{"formula": "LuAuSi", "sg": "P-6m2", "case": "(11-20) surface, 4.3 Å film", "xc": "DFT-HSE06", "remark": "doubtful: it includes the strain energy of another functional's geometry", "surface energy per unit area [J/m2]": 1.51}
{"formula": "zinc monoxide (ZnO)", "sg": "Pbca, no. 61", "case": "(010) surface, 9.6 Å thick", "measured": "ZnO (P63mc): ionisation energy 7.92 eV", "xc": "HSEsol", "ionisation energy [eV]": 6.93}
{"formula": "ordered W₀.₂₅Mo₀.₇₅S₀.₅Te₁.₅", "sg": "Pm, no. 6", "case": "molybdenum-site bismuth (site 3 of 3), 1 out of 6", "xc": "mBEEF", "density of electronic states g(E) within roughly 0.4 eV on either side of the Fermi level [states/eV per atom]": 0.322}
{"formula": "ordered LaIn₀.₂₅Ga₀.₇₅O₃", "sg": "P1̄, no. 2", "xc": "DFT-PBEsol", "me* [m_0]": 0.53}